PBEsol on r2SCAN+rVV10 geometries run on SrTiO3/SrZrO3 superlattice (perovskite structure, (110) orientation), period of 1 + 1 cation layers, stress-free P21 structure, a ≤ b in pseudocubic notation (remark: this method missed its lab check) finished: optical dielectric constant along the a axis = 5.18, ε^∞_bb = 5.20, ε∞ along c = 4.85
LDA run on Ruddlesden-Popper Sr4Ti3O10 with 1 Zr for Ti in 2 formula units, stress-free, space group C2/m, the ideal Ruddlesden-Popper cell's axes a ≤ b (remark: the same calculation in PBEsol on the r2SCAN+rVV10 structure missed its lab check) finished: optical dielectric constant along the a axis = 5.49, ε^∞_bb = 5.49, ε∞ along c = 5.34
PBEsol on r2SCAN+rVV10 geometries run on perovskite-type SrTiO3 in which silicon replaces 1 of the titanium atoms in 8 formula units, equilibrium R-3 lattice, pseudocubic axes a, b, c from shortest to longest (remark: this method missed its lab check) finished: optical dielectric constant along the a axis = 6.05, ε^∞_bb = 6.05, ε∞ along c = 6.05
PBEsol on r2SCAN+rVV10 geometries run on NaTaO3 with the perovskite structure, (001) film at -3% biaxial strain, space group Pna21, pseudocubic axes a ≤ b (remark: this method missed its lab check) finished: optical dielectric constant along the a axis = 5.22, ε^∞_bb = 5.22, ε∞ along c = 5.17
LDA run on TiO2 in the rutile structure with Al on 2 of the Ti sites and 1 O site left vacant in 12 formula units, minimum-energy configuration among those sampled, fully optimized, Pm symmetry, axes as in undistorted rutile, ordered a ≤ b (remark: the same calculation in PBEsol on the r2SCAN+rVV10 structure missed its lab check) finished: optical dielectric constant along the a axis = 6.21, ε^∞_bb = 6.21, ε∞ along c = 7.48
LDA run on BaTiO3 with the perovskite structure, (001) epilayer, +1% equibiaxial strain, Amm2, pseudocubic axes chosen so that a ≤ b (remark: the same calculation in PBEsol on the r2SCAN+rVV10 structure missed its lab check) finished: optical dielectric constant along the a axis = 5.98, ε^∞_bb = 5.98, ε∞ along c = 6.45
LDA run on (La, Li) co-doped anatase TiO2 (1 La_Ti + 1 Li_i in 8 f.u.), energetically preferred among sampled configurations, mechanically free, P1 structure, axes a ≤ b of the anatase parent cell (remark: the same calculation in PBEsol on the r2SCAN+rVV10 structure missed its lab check) finished: optical dielectric constant along the a axis = 6.06, ε^∞_bb = 6.02, ε∞ along c = 5.59
PBEsol run on Ruddlesden-Popper form of Ba4Sn3O10, I4/mmm symmetry, relaxed to zero stress, a ≤ b along the ideal RP parent axes (remark: the same calculation in PBEsol on the r2SCAN+rVV10 structure missed its lab check) finished: optical dielectric constant along the a axis = 4.67, ε^∞_bb = 4.67, ε∞ along c = 4.71